DFT results

[PET-OMat-S (machine-learned potential)] ordered Zn₀.₂₅Hg₀.₇₅Se₀.₁₂₅S₀.₁₂₅Te₀.₇₅ (R3m): lowest ω_opt(Γ) (< 0 if imaginary) = 12.38 cm⁻¹
[MACE-MPA-0 (machine-learned potential)] Al₄CdCuO₈ (F-43m): lowest ω_opt(Γ) (< 0 if imaginary) = 128.3 cm⁻¹
[PET-MAD-S 1.6 (machine-learned potential)] rutile GeO2 (P42/mnm): lowest ω_opt(Γ) (< 0 if imaginary) = 169.9 cm⁻¹
[MACE-MPA-0 (machine-learned potential)] Zr2Sn3O10 (Cmmm): lowest ω_opt(Γ) (< 0 if imaginary) = 64.73 cm⁻¹
[LDA] Ga₃Li (Pm-3m), -0.8% biaxial strain in the (111) plane: lowest ω_opt(Γ) (< 0 if imaginary) = 94.87 cm⁻¹
[rigid-ion Morse (force field)] rutile tin(IV) oxide, +1.5% shear strain between [100] and [001]: lowest ω_opt(Γ) (< 0 if imaginary) = 171.2 cm⁻¹
[PET-OMat-S (machine-learned potential)] Fe₃Mn (R-3m): lowest ω_opt(Γ) (< 0 if imaginary) = 153.5 cm⁻¹
[GGA-PBEsol] ordered Si₀.₅Ge₀.₅ (R-3m): lowest ω_opt(Γ) (< 0 if imaginary) = 80.41 cm⁻¹
[GFN1-xTB (tight binding)] ordered Ge₀.₈₇₅Si₀.₁₂₅ (Pmm2): lowest ω_opt(Γ) (< 0 if imaginary) = 60.26 cm⁻¹
[vdW-DF-cx] K2Te (Fm-3m): lowest ω_opt(Γ) (< 0 if imaginary) = 112.6 cm⁻¹
[LDA] InN₃Sc₂ (Immm), +6.75% shear strain between [100] and [010]: lowest ω_opt(Γ) (< 0 if imaginary) = 136.0 cm⁻¹
[GGA-PBE] MgScSe2I (I-4m2): lowest ω_opt(Γ) (< 0 if imaginary) = 18.15 cm⁻¹
[MACE-MPA-0 (machine-learned potential)] ordered Sc₀.₅Ga₀.₂₅Al₀.₂₅N (P3m1): lowest ω_opt(Γ) (< 0 if imaginary) = 51.25 cm⁻¹
[PET-MAD-S 1.6 (machine-learned potential)] ordered In₀.₅Ga₀.₅AlSe₃ (R3): lowest ω_opt(Γ) (< 0 if imaginary) = 73.00 cm⁻¹
[LDA] C₄PbSi₃ (P3m1): lowest ω_opt(Γ) (< 0 if imaginary) = 101.0 cm⁻¹
[GGA-PBE] copper monoxide (CuO) (P4₂/mmc), +2.4% uniaxial strain along [001]: lowest ω_opt(Γ) (< 0 if imaginary) = 172.7 cm⁻¹
[PET-OMat-S (machine-learned potential)] Al₃N₆Sc₂Y (C2): lowest ω_opt(Γ) (< 0 if imaginary) = -51.69 cm⁻¹
[PET-OMAD-S (machine-learned potential)] HfTiWN3 (P3m1): lowest ω_opt(Γ) (< 0 if imaginary) = 102.4 cm⁻¹
[GGA-PBE] wurtzite SnC (P63mc), +1.5% biaxial strain in the (0001) plane: lowest ω_opt(Γ) (< 0 if imaginary) = 98.62 cm⁻¹
[PET-OMAD-S+D3(BJ) (machine-learned potential)] NaPSeTe (P3m1): lowest ω_opt(Γ) (< 0 if imaginary) = -74.87 cm⁻¹
[SevenNet-0 (machine-learned potential)] HfO₈SiZr₂ (Cm): lowest ω_opt(Γ) (< 0 if imaginary) = -345.9 cm⁻¹
[PET-OMat-S (machine-learned potential)] Sr2ZnWO6 (Fm-3m), at 8 GPa: lowest ω_opt(Γ) (< 0 if imaginary) = -149.3 cm⁻¹
[GGA-PBE] zinc thioindate (ZnIn₂S₄), isolated sheet, +1.2% biaxial strain in its plane: lowest ω_opt(Γ) (< 0 if imaginary) = 21.40 cm⁻¹
[LDA] ordered InP₀.₅Sb₀.₅ (P-4m2): lowest ω_opt(Γ) (< 0 if imaginary) = 48.47 cm⁻¹
[PET-OMat-S (machine-learned potential)] ordered In₀.₃₇₅Ga₀.₅Al₀.₁₂₅Sb (Pm): lowest ω_opt(Γ) (< 0 if imaginary) = 29.30 cm⁻¹
[CHGNet 0.3.0 (machine-learned potential)] ordered Sr₀.₅Ca₀.₅O (R-3m), at 4 GPa: lowest ω_opt(Γ) (< 0 if imaginary) = 124.8 cm⁻¹
[MACE-MPA-0 (machine-learned potential)] HfZrTiN3 (I4mm): lowest ω_opt(Γ) (< 0 if imaginary) = 116.7 cm⁻¹
[SevenNet-l3i5 (machine-learned potential)] AlAs₃Ga₂ (Imm2), +2% biaxial strain in the (001) plane: lowest ω_opt(Γ) (< 0 if imaginary) = 85.41 cm⁻¹
[vdW-DF-C09] MgS₂SeZn₂ (P3m1): lowest ω_opt(Γ) (< 0 if imaginary) = 61.71 cm⁻¹
[GGA-PBEsol] InGaSb2 (P3m1), -3% biaxial strain in the (10-10) plane: lowest ω_opt(Γ) (< 0 if imaginary) = 20.68 cm⁻¹
[MACE-MPA-0 (machine-learned potential)] C₂CoN₂S₂, isolated sheet, +3% uniaxial strain in its plane, at right angles to a shortest lattice vector: lowest ω_opt(Γ) (< 0 if imaginary) = 155.9 cm⁻¹
[GGA-PBEsol] ordered In₀.₂₅Ga₀.₅Al₀.₂₅Sb (Pmm2), at 4 GPa: lowest ω_opt(Γ) (< 0 if imaginary) = 27.83 cm⁻¹